Calculated properties

- triclinic C28H14I2N4 (space group P-1): rVV10 (remark: doubtful: the gap is so narrow that the bands may be crossed or inverted) calculated smallest direct gap 0.130 eV
- monoclinic Ba2LaTaO6 (space group C2/m): hybrid DFT (HSE06) calculated smallest direct gap 5.180 eV
- trigonal BaGe4O9 (space group P321): hybrid DFT (HSE06) calculated smallest direct gap 5.225 eV
- rhombohedral GaIn4P2As3 (space group R3m): DFT (r2SCAN) calculated smallest direct gap 0.305 eV
- tetragonal SrCaF4 (space group P4/mmm): DFT (LDA) calculated smallest direct gap 6.597 eV
- monoclinic Ga4Al4As6BiSb (space group Pm): hybrid DFT (HSE06) calculated smallest direct gap 0.267 eV
- orthorhombic TiSi3C4 (space group Amm2): GFN1-xTB (tight binding) calculated smallest direct gap 1.051 eV
- rhombohedral InGa4PAs4 (space group R3m), under 6 GPa pressure: GW (G0W0 from r2SCAN) calculated smallest direct gap 1.362 eV
- tetragonal CS2 (space group P42/mnm), under 1.5 GPa pressure: DD-r2SCANH calculated smallest direct gap 4.757 eV
- monoclinic Ca2Sb2O7 (space group P21): r2SCANh calculated smallest direct gap 1.938 eV
- double perovskite Sr2AlTaO6 (space group Fm-3m), +1% biaxial strain in the (110) plane: r2SCAN0 calculated smallest direct gap 6.138 eV, median of the energy distribution of optical transitions 12.29 eV
- monoclinic AsOF (space group Cc), under 2 GPa pressure: r2SCAN+D3(BJ) calculated smallest direct gap 4.656 eV
- CsCN5O2 (space group Cc): hybrid DFT (HSE06) calculated smallest direct gap 4.473 eV
- trigonal GeSi5 (space group P3m1), uniaxially strained by +1.2% along [11-20]: B3LYP calculated smallest direct gap 1.898 eV
- cubic Mg2FeH6 (space group Fm-3m), shear strain of +2.25% between the [110] and [001] directions: PBE0 calculated smallest direct gap 4.653 eV
- orthorhombic CaGa2Se2Te2 (space group Cccm): hybrid DFT (HSE06) calculated smallest direct gap 1.899 eV, m_h* (harmonic average over directions) 0.520 m₀
- rhombohedral MgZn6Se5Te2 (space group R3m): BLYP+D3(BJ) calculated smallest direct gap 0.369 eV
- γ-CuCl: PBEsol+U calculated smallest direct gap 1.435 eV [experiment: band gap = 3.42 eV (single crystal, direct)]
- Ba3SrGe2O6 (space group P-3m1), +2% biaxial strain in the (10-10) plane, other dimensions held: rMS-RPBEl calculated smallest direct gap 2.516 eV
- CdZnSnSe4 (space group I-4): PBE0 calculated smallest direct gap 2.455 eV
- rhombohedral Sr3Sb2O8 (space group R-3m): hybrid DFT (HSE06) calculated smallest direct gap 4.514 eV
- PbSi4O9 (space group C2): HISS calculated smallest direct gap 5.556 eV
- pyrite-type GeN2, (001) plane strained biaxially by -0.5%: GW (G0W0 from PBEsol) calculated smallest direct gap 4.290 eV
- triclinic C2H7N3O2 (space group P-1), under 4 GPa pressure: r2SCAN+D4 calculated smallest direct gap 3.852 eV